DFT results

HSE06+SOC gives free carriers (electrons) in Na5GaGe2 (space group P2_1/m) a highest power factor over relaxation time (with a coefficient of at least 100 microvolt per K, 300 K) of 1.5 ×10¹⁰ W/(m K² s) and a highest power factor over relaxation time (with a coefficient of at least 100 microvolt per K, 600 K) of 6.5 ×10¹⁰ W/(m K² s).

r2SCAN+SOC gives valence-band holes in strontium ye'elimite (Sr4Al6O12(SO4)) (space group I-43m) a Seebeck coefficient at 300 K (doping 1e+18 per cm³) of 579 μV/K, a Seebeck coefficient at 300 K (doping 1e+19 per cm³) of 382 μV/K, a Seebeck coefficient at 300 K (doping 1e+20 per cm³) of 194 μV/K and a Seebeck coefficient at 300 K (doping 1e+21 per cm³) of 62 μV/K.